Calculated properties

| Compound | Space group | Case | Theory | Remark | Substitution energy [eV] |
|---|---|---|---|---|---|
| Ir2AuTe4 | Fd-3m | P substituting for Te, 1 in 32 | BEEF-vdW | doubtful: it includes the strain energy of another functional's geometry | 0.26 |
| tetragonal Sc$_{5}$SnBi$_{4}$ intermetallic | I4/m, No. 87 | silver dopant on a bismuth site, 1 in 12 | r2SCAN | - | 1.89 |
| orthorhombic calcium metagermanate perovskite | - | arsenic dopant on a germanium site, 1 in 8 | MACE-MPA-0 (machine-learned potential) | - | 1.87 |
| tetragonal gallium aluminum arsenide Ga$_{3}$Al$_{4}$As$_{7}$ | I-4m2, No. 119 | tin dopant on a gallium site (site 1 of 2), 1 in 6 | HSE06 | doubtful: it includes the strain energy of another functional's geometry | 1.90 |
| SnSb3 | R-3m | Si substituting for Sb, 1 in 24 | BEEF-vdW | doubtful: it includes the strain energy of another functional's geometry | 0.97 |
| trigonal AgZn$_{7}$Ga$_{4}$ intermetallic | P-3m1, No. 164 | magnesium dopant on a silver site, 1 in 4 | PBEsol | - | -0.17 |
| triclinic BiAs$_{2}$S$_{4}$ | P1, No. 1 | tellurium dopant on an arsenic site (site 4 of 4), 1 in 8 | rev-vdW-DF2 | doubtful: it includes the strain energy of another functional's geometry | 0.77 |
| orthorhombic Ca$_{2}$AgZn$_{3}$Sn$_{4}$ intermetallic | C222, No. 21 | germanium dopant on a tin site (site 2 of 3), 1 in 12 | LDA | - | -0.02 |
| tetragonal scandium hafnium nitride ScHfN$_{2}$ | P4/mmm, No. 123 | bismuth dopant on a hafnium site, 1 in 8 | r2SCAN+SOC | doubtful: it includes the strain energy of another functional's geometry | 8.14 |
| hexagonal FeB$_{4}$ (iron tetraboride) | P6$_{3}$/mmc, No. 194 | gallium dopant on a boron site (7-fold site), 1 in 32 | SevenNet-0 (machine-learned potential) | - | 2.04 |
| cubic WSTe | F-43m, No. 216 | chlorine dopant on a sulfur site, 1 in 16 | PET-OMAD-S (machine-learned potential) | - | 0.42 |
| Zr3Nb3C2N4 | P4mm | Ta substituting for Nb (site 1 of 3), 1 in 12 | PBEsol | - | 0.09 |